Calculated properties

GLLB-SC gives Cd3ZnSeTe3 (Pmm2) a hole effective mass (harmonic mean over directions) of 0.210 mₑ.
mBJ predicts that RbK₂TeH (P4/mmm, #123) has a hole effective mass (harmonic mean over directions) of 1.213 mₑ.
WC gives Sc₂InAlN₄ (P2/m, #10) (remark: doubtful) a hole effective mass (harmonic mean over directions) of 0.463 mₑ.
HSE06 hybrid DFT predicts that Sn₂Pb₃S₃Se₂ (R-3m, #166) (remark: doubtful) has a hole effective mass (harmonic mean over directions) of 0.094 mₑ.
r2SCAN meta-GGA gives Ra₂ZnTeO₆ (Fm-3m, #225) (remark: doubtful) a hole effective mass (harmonic mean over directions) of 1.692 mₑ.
DFT (PBEsol) predicts that Ag2Hf2NbPO10 (C2) (remark: doubtful) has a hole effective mass (harmonic mean over directions) of 4.359 mₑ.
DFT (PBEsol) gives NbPtGa (F-43m, #216) (remark: doubtful) a hole effective mass (harmonic mean over directions) of 0.175 mₑ.
WC predicts that Sc₂S₂Se (Immm, #71) has a hole effective mass (harmonic mean over directions) of 0.314 mₑ.
N12 gives ordered Si₁.₇₅Ge₁.₂₅P₄ (P1, #1) (remark: doubtful) a hole effective mass (harmonic mean over directions) of 1.466 mₑ.
r2SCAN meta-GGA predicts that LuScSe₂O₆F₂ (Pm, #6) (remark: doubtful) has a hole effective mass (harmonic mean over directions) of 2.093 mₑ.
vdW-DF3-opt2 gives CsIn₄Cl₅ (I4/m, #87) a hole effective mass (harmonic mean over directions) of 0.681 mₑ.
r2SCAN+D4 gives CsNaMg2As2 (P4mm) a hole effective mass (harmonic mean over directions) of 0.634 mₑ.
r2SCAN meta-GGA gives K₂TlInCl₈ (I-4, #82) (remark: doubtful) a hole effective mass (harmonic mean over directions) of 2.727 mₑ.
HSE06 hybrid DFT predicts that SrGeF₆ (Fm-3m, #225) (remark: doubtful) has a hole effective mass (harmonic mean over directions) of 6.545 mₑ.
DFT (PBEsol) predicts that Sr₄S₂BrCl₃ (Cm, #8) has a hole effective mass (harmonic mean over directions) of 1.166 mₑ, a G_VRH of 9.79 GPa, a Hill-averaged Young's modulus of 24.01 GPa, an isotropic Poisson ratio (VRH) of 0.226 and an aggregate compressional wave velocity V_P of 2.887 km s⁻¹.
r2SCAN meta-GGA predicts that half-Heusler HfPtGe (F-43m) has a hole effective mass (harmonic mean over directions) of 0.305 mₑ.
MS0 gives YGaO₃ (R-3c, #167) (remark: doubtful) a hole effective mass (harmonic mean over directions) of 1.649 mₑ.
DFT-LDA predicts that BeGePAs (Cc) has a hole effective mass (harmonic mean over directions) of 0.217 mₑ.
r2SCAN+D3(BJ)-ATM gives KLaO₂ (P6₃/mmc, #194) (remark: doubtful) a hole effective mass (harmonic mean over directions) of 1.792 mₑ.
r2SCAN meta-GGA predicts that ordered Ba₅Sb₀.₅P₃.₅ (C2, #5) has a hole effective mass (harmonic mean over directions) of 0.706 mₑ, a maximum zone-centre phonon frequency ω_max of the modelled cell of 362.5 cm⁻¹ and an alloy formation enthalpy from the Cmce parent compounds Ba₅P₄ and Ba₅Sb₄ of 18.43 meV atom⁻¹.
WC predicts that CsAgCdO₂ (C2/m, #12) has a hole effective mass (harmonic mean over directions) of 1.475 mₑ.
WC predicts that Rb₃TaSe₂Po₂ (Fmm2, #42) has a hole effective mass (harmonic mean over directions) of 0.757 mₑ.
DFT-LDA gives Ca₃La₄O₉ (R32, #155) a hole effective mass (harmonic mean over directions) of 2.742 mₑ.
TASK gives Cs₃RbAg₂Bi₂ (Pm, #6) a hole effective mass (harmonic mean over directions) of 2.374 mₑ.
DFT-LDA gives BeMg₃SeTe₃ (Cm, #8) a hole effective mass (harmonic mean over directions) of 0.439 mₑ.
r2SCAN meta-GGA predicts that BiAlPAs (Cc, #9) has a hole effective mass (harmonic mean over directions) of 0.369 mₑ, a G_VRH of 23.40 GPa, a Hill-averaged Young's modulus of 60.84 GPa, an isotropic Poisson ratio (VRH) of 0.300, an aggregate compressional wave velocity V_P of 3.831 km s⁻¹ and an aggregate shear-wave velocity V_S of 2.048 km s⁻¹.
HISS+SOC gives BaLaF₅ (C2/c, #15) (remark: doubtful) a hole effective mass (harmonic mean over directions) of 2.480 mₑ.
DFT (PBEsol) predicts that LiNbIrIn (F-43m) has a hole effective mass (harmonic mean over directions) of 0.251 mₑ, a G_VRH of 76.51 GPa, a Hill-averaged Young's modulus of 199.7 GPa, a c11 of 235.6 GPa and a c12 of 138.1 GPa.
HISS predicts that Ga₂Sb₂TeS₃Se₂ (P1, #1) (remark: doubtful) has a hole effective mass (harmonic mean over directions) of 0.787 mₑ.
MGGAC predicts that Ba₃La₃YO₉ (R3, #146) has a hole effective mass (harmonic mean over directions) of 1.580 mₑ.
HLE17 predicts that TiRhAs (F-43m, #216) has a hole effective mass (harmonic mean over directions) of 0.657 mₑ.
r2SCAN+SOC gives Li₂ThGeSe₄ (P2/m, #10) a hole effective mass (harmonic mean over directions) of 0.341 mₑ.